Compound, Space group, System, Theory, Remark, Result
La2Ru2Al, Immm, "(100) surface, 6.0 Å film", rev-vdW-DF2, doubtful, DOS near EF (about ±0.2 eV) 0.725 states/eV per atom
K2SrZn2S4, No. 12, -, r²SCAN+D3(BJ)-ATM, -, calculated electronic band gap 2.66 eV
SrPt2GaAl, I-4m2, "Cu substituting for Pt, 1 in 10", DFT-PBEsol, -, DOS near EF (about ±0.4 eV) 0.468 states/eV per atom
Pt4Ag2Se7S, No. 1, intermediate pair, DFT-HSE06, -, DOS near EF (about ±0.4 eV) 0.422 states/eV per atom
MoNi8(100) surface, No. 139, 3.7 Å thin film, PBEsol+SOC, -, work function Φ 4.78 eV
Y2Pt3AuAl4, No. 115, "Au(Y)^{0}, supercell size: 30 atoms", DFT-r2SCAN, -, DOS near EF (about ±0.4 eV) 0.499 states/eV per atom
K2Pb2Ge2O7, P-3, "neutral O vacancy (4-fold site), 26-atom cell", DFT-HSE06, -, calculated widest band gap in the vicinity of the Fermi level 2.797 eV; calculated energy separation between the highest filled and lowest empty states 2.797 eV
Y2Se3(0001) surface, No. 167, 9.6 Å thin film, DFT-r2SCAN, -, calculated electronic band gap 2.56 eV